First-principles data

Formula & Space group & System & Theory & Result \\
\hline
HfS₂ (hafnium disulphide) & - & free-standing 2D crystal & DFT-HSE06 & E_vac − E_CBM 4.83 eV \\
MgZnHg₂Te₄ & No. 121 & - & DFT-PBEsol & calculated density 6.394 g/cm^3; nearest-neighbor distance averaged over all atoms 2.701 Å; lattice constant a 6.413 Å; c 12.65 Å; mean distance d_avg of the 4 nearest atoms from the Zn site 2.637 Å \\